Relaxed structures from a DFT study of the reaction O-Si(OEt)3* + NH2 → O-Si(OEt)2(OCHMe)* + NH3 (hydrogen abstraction by a radical; following O-H* + Si(OEt)4 → O-Si(OEt)3* + EtOH; the grafted Si is bonded to one O of the surface) on α-cristobalite SiO2(101) with 4.9 single silanols per nm²

They can include metastable forms, forms that only their symmetry keeps from distorting, and reference structures, such as a clean host or a free molecule. Many lattices were held, and may come from another functional. Learned potentials proposed many of the starting structures, and made any amorphous part.

A slab (6 C, 29 H, 67 O and 33 Si atoms, net moment 1 μB), relaxed in r2SCAN+rVV10 with the first 40 atoms held:
135
Lattice="12.8567 0 0 -2.0524 12.6918 0 0 0 27.5" pbc="T T F"
H 7.08 2.814 6
H 3.353 5.987 6
H -0.375 9.16 6
H 8.755 12.333 6
H 1.73 0.184 6.474
H 10.859 3.357 6.474
H 7.132 6.53 6.474
H 3.405 9.703 6.474
O 5.86 1.102 7.332
O 2.133 4.275 7.332
O 11.262 7.448 7.332
O 7.535 10.621 7.332
Si 6.589 2.542 7.355
Si 2.862 5.715 7.355
Si -0.866 8.888 7.355
Si 8.264 12.061 7.355
Si 2.254 0.294 7.843
O 9.266 0.518 7.774
Si 11.383 3.467 7.843
O 5.539 3.691 7.774
Si 7.656 6.64 7.843
O 1.812 6.864 7.774
Si 3.929 9.813 7.843
O 10.942 10.037 7.774
O 0 2.816 7.898
O 9.129 5.989 7.898
O 5.402 9.162 7.898
O 1.675 12.335 7.898
Si 5.232 0.017 8.345
O 2.383 1.84 8.29
Si 1.505 3.19 8.345
O 11.512 5.013 8.29
Si 10.634 6.363 8.345
O 7.785 8.186 8.29
Si 6.907 9.536 8.345
O 4.058 11.358 8.29
O 7.806 2.577 8.414
O 4.078 5.75 8.414
O 0.351 8.923 8.414
O 9.48 12.096 8.414
Si 10.772 11.238 8.848
Si 9.11 1.721 8.852
O 10.409 2.68 8.864
Si 5.378 4.89 8.854
O 6.68 5.847 8.866
Si 1.651 8.066 8.854
O 2.954 9.021 8.868
O -0.773 12.184 8.87
O 5.256 0.631 9.844
O 1.53 3.84 9.817
O 10.681 7.01 9.82
O 6.92 10.172 9.829
O 5.189 4.295 10.345
O 10.495 10.665 10.332
O 8.953 1.149 10.353
O 1.464 7.495 10.357
O 0.165 2.107 11.241
O 9.225 5.321 11.198
Si 4.625 0.374 11.308
Si 0.895 3.555 11.266
Si 10.01 6.737 11.255
O 5.496 8.507 11.268
Si 6.282 9.926 11.289
O 1.768 11.654 11.259
O -0.16 4.727 11.62
O 8.983 7.93 11.6
O 3.613 1.58 11.675
O 5.279 11.131 11.658
Si 11.045 10.815 11.842
Si 9.448 1.366 11.881
Si 5.689 4.502 11.874
Si 1.94 7.673 11.895
O -0.344 10.148 11.911
O 10.919 0.751 12.133
O 7.168 3.896 12.101
O 3.418 7.076 12.132
O 5.803 6.071 12.232
O 9.571 2.934 12.259
Si 8.708 4.294 12.346
O 2.028 9.233 12.324
Si 1.152 10.589 12.307
O -1.641 12.363 12.274
O 5.777 0.348 12.442
Si 12.477 1.08 12.381
O 2.074 3.618 12.363
O 11.165 6.738 12.389
Si 4.97 7.445 12.379
O 7.465 9.928 12.391
O 8.385 0.614 12.826
Si 3.37 2.742 12.785
O 4.663 3.719 12.849
Si -0.377 5.867 12.751
O 0.9 6.859 12.835
Si 8.764 9.043 12.757
O 10.048 10.027 12.847
Si 5.101 12.258 12.817
O -0.13 1.755 13.844
O 8.91 5.011 13.802
O 1.152 11.279 13.766
O 5.155 8.066 13.868
H 0.791 1.759 14.154
O 2.952 2.126 14.22
H 9.811 4.965 14.156
O -0.723 5.167 14.182
H 8.672 7.373 14.238
H 6.062 8.249 14.154
O 8.43 8.306 14.17
H -0.36 4.287 14.339
O 5.072 11.641 14.303
H 3.509 1.435 14.645
H 4.397 11.01 14.603
H 2.896 8.379 14.895
H 6.49 1.714 15.101
H -1.068 11.767 15.07
Si 1.702 11.356 15.277
O 4.345 0.173 15.433
O 2.912 10.324 15.58
H 5.198 2.68 15.844
C 2.735 8.906 15.837
C 5.927 1.885 16.021
C -0.807 11.517 16.096
H 1.707 8.733 16.173
O 0.473 11.034 16.298
C 5.252 0.614 16.472
H 4.749 8.69 16.539
H 3.934 12.515 16.646
H 6.623 2.225 16.791
C 3.734 8.47 16.875
H 10.095 11.596 16.895
H 3.655 7.391 17.034
H 10.854 10.003 17.033
C 11.042 11.087 17.082
H 4.672 0.769 17.388
H 3.557 8.977 17.826
H -1.489 11.311 18.103
